formula	space group	theory	incompressibility [GPa]
ZrCuSiP	P4/nmm	PBE	140
CrTi2Te4	C2/m	r2SCAN	52
SrAlSn	P3m1	r2SCAN	42
NiHg	Pm-3m	r2SCAN	142
MgFeNi2B2	P6_2	r2SCAN	185
ScIn	Pm-3m	r2SCAN	72
Tl2WO4	C2	r2SCAN+rVV10	28
TlSnF3	Pc	r2SCAN+rVV10	22
EuAuSi	I4_1md	r2SCAN	80
Ni3Cm4O9	C2/m	r2SCAN	138
SnSb2	P-3m1	r2SCAN	58
ScTaAl4	F-43m	r2SCAN	127